DFT results

- orthorhombic niobium oxyphosphate [Pnma, No. 62]: r²SCAN Bader volume averaged over Nb sites 8.9 Å3, Bader volume averaged over P sites 2.8 Å3, Bader volume averaged over O sites 16.5 Å3
- LaNi10Si2 [P4/nmm]: r²SCAN Bader volume averaged over La sites 18.0 Å3, Bader volume averaged over Ni sites 11.7 Å3, Bader volume averaged over Si sites 11.4 Å3
- Fe4 Ni1 Pd2 Pt2 [C2/m, No. 12]: r²SCAN Bader volume averaged over Fe sites 10.8 Å3, Bader volume averaged over Ni sites 11.6 Å3, Bader volume averaged over Pd sites 15.3 Å3, Bader volume averaged over Pt sites 18.1 Å3
- SrAlTcO5 [C2/c]: r²SCAN Bader volume averaged over Sr sites 16.5 Å3, Bader volume averaged over Al sites 3.6 Å3, Bader volume averaged over Tc sites 9.5 Å3, Bader volume averaged over O sites 14.6 Å3
- C3 Ge1 Zr4 [P6$_{3}$/mmc, No. 194]: r²SCAN Bader volume averaged over Zr sites 12.5 Å3, Bader volume averaged over Ge sites 24.6 Å3, Bader volume averaged over C sites 14.8 Å3
- Al1 Cu2 La2 Mg3 [Cm, No. 8]: r²SCAN Bader volume averaged over La sites 26.6 Å3, Bader volume averaged over Mg sites 11.8 Å3, Bader volume averaged over Cu sites 33.0 Å3, Bader volume averaged over Al sites 24.8 Å3
- Al2 Cu4 Mn1 Sc1 [P4/mmm, No. 123]: r²SCAN Bader volume averaged over Sc sites 10.2 Å3, Bader volume averaged over Mn sites 11.8 Å3, Bader volume averaged over Cu sites 16.9 Å3, Bader volume averaged over Al sites 10.5 Å3
- Ga4 Ir2 Sc1 [R$\bar{3}$m, No. 166]: r²SCAN Bader volume averaged over Sc sites 9.9 Å3, Bader volume averaged over Ir sites 23.0 Å3, Bader volume averaged over Ga sites 14.1 Å3
- Y2IrPd3Ga4 [P-4m2]: r²SCAN Bader volume averaged over Y sites 15.9 Å3, Bader volume averaged over Ir sites 23.1 Å3, Bader volume averaged over Pd sites 21.8 Å3, Bader volume averaged over Ga sites 15.3 Å3
- Ni5 Sb1 Zr1 [P4/mmm, No. 123]: r²SCAN Bader volume averaged over Zr sites 12.0 Å3, Bader volume averaged over Ni sites 13.3 Å3, Bader volume averaged over Sb sites 20.7 Å3
- Ag2 O4 Sc1 Y1 [P$\bar{3}$m1, No. 164]: r²SCAN Bader volume averaged over Ag sites 22.0 Å3, Bader volume averaged over Y sites 12.0 Å3, Bader volume averaged over Sc sites 8.9 Å3, Bader volume averaged over O sites 14.1 Å3
- Co5AuS8 [F-43m]: r²SCAN Bader volume averaged over Au sites 21.9 Å3, Bader volume averaged over Co sites 9.9 Å3, Bader volume averaged over S sites 18.4 Å3
- Cl2 Gd1 La1 O2 [P4mm, No. 99]: r²SCAN Bader volume averaged over La sites 18.5 Å3, Bader volume averaged over Gd sites 15.6 Å3, Bader volume averaged over O sites 12.5 Å3, Bader volume averaged over Cl sites 26.1 Å3
- Sc9MgZr2 [P4/mmm]: r²SCAN Bader volume averaged over Sc sites 19.3 Å3, Bader volume averaged over Mg sites 28.8 Å3, Bader volume averaged over Zr sites 45.4 Å3
- ZrMn3P2 [C2/m]: r²SCAN Bader volume averaged over Zr sites 13.9 Å3, Bader volume averaged over Mn sites 11.0 Å3, Bader volume averaged over P sites 17.2 Å3
- Co3 Ir2 Ni2 [C2/m, No. 12]: r²SCAN Bader volume averaged over Co sites 10.5 Å3, Bader volume averaged over Ni sites 10.5 Å3, Bader volume averaged over Ir sites 15.5 Å3